First-principles data

trigonal LaInSiGe (P3m1) / r²SCAN / DOS near EF (about ±0.4 eV) 0.347 states/eV per atom / highest Γ-point phonon frequency of the simulation cell 292.5 cm-1 / ΔH_mix relative to LaInSi₂ (P3̄m1) and LaInGe₂ (P3̄m1) 6.329 meV/atom
Ag10InSn (C2/m), +1.5% biaxial strain in the (001) plane / r²SCAN (remark: doubtful) / DOS near EF (about ±0.4 eV) 0.255 states/eV per atom / energy difference ΔE with respect to the unstrained lattice 0.625 meV/atom
tetragonal RhCuAl₄ (P4/mcc) / rev-vdW-DF2 / DOS near EF (about ±0.4 eV) 0.405 states/eV per atom
cubic In₄Pd₄BiSb₃ (P4̄3m) / r2SCAN-L / DOS near EF (about ±0.4 eV) 0.422 states/eV per atom
tetragonal V₂MoMn (P4/mmm) / vdW-DF2 / DOS near EF (about ±0.4 eV) 0.768 states/eV per atom
monoclinic SnHfV₂S₈ (P2/m), at the lattice parameters of SnHfNb₂S₈ / r2SCAN+D3(BJ) / DOS near EF (about ±0.4 eV) 0.394 states/eV per atom / near-EF spin polarization 76.42 % / largest local spin magnetic moment μ_spin 1.262 Bohr magnetons
CrRu2Sn (R-3m) / LDA / DOS near EF (about ±0.4 eV) 0.677 states/eV per atom / largest local spin magnetic moment μ_spin 2.158 Bohr magnetons
tetragonal WTi₅C₃N₃ (P4mm), at the lattice parameters of HfTi₅C₃N₃ / r²SCAN / DOS near EF (about ±0.4 eV) 0.331 states/eV per atom
monoclinic MoPbO₂ (C2/m) / HSE / DOS near EF (about ±0.4 eV) 0.322 states/eV per atom / largest local spin magnetic moment μ_spin 1.890 Bohr magnetons
cubic La₃SnN (Pm3̄m) / HSE12s / DOS near EF (about ±0.4 eV) 0.555 states/eV per atom / highest Γ-point phonon frequency of the simulation cell 323.2 cm-1
cubic Zr₄CO₃ (Pm3̄m) / r²SCAN / DOS near EF (about ±0.4 eV) 0.414 states/eV per atom / highest Γ-point phonon frequency of the simulation cell 532.4 cm-1
hexagonal Ba₂Ga₃Si (P6/mmm), (112̄0)-plane biaxial strain: -1% / GGA-PBEsol / DOS near EF (about ±0.4 eV) 0.516 states/eV per atom / energy difference ΔE with respect to the unstrained lattice 1.722 meV/atom / mean biaxial stress (tension positive) -1.090 GPa
tetragonal WAl (I4₁/amd) / MS1 / DOS near EF (about ±0.4 eV) 0.318 states/eV per atom / structural energy difference relative to the P4/nmm form 62.64 meV/atom
rhombohedral W₃Fe (R3̄m) / GGA-PBEsol / DOS near EF (about ±0.4 eV) 0.682 states/eV per atom / Hill shear modulus 119.3 GPa / modulus of elasticity (Hill average) 314.2 GPa / elastic constant C11 461.5 GPa / elastic constant C12 212.7 GPa / elastic constant C13 186.7 GPa
tetragonal LaTaNbRu₃ (I4/mmm) / HSE03 / DOS near EF (about ±0.4 eV) 0.486 states/eV per atom
AuZn (Pmma) / PBEsol+D3(BJ) (remark: doubtful) / DOS near EF (about ±0.4 eV) 0.229 states/eV per atom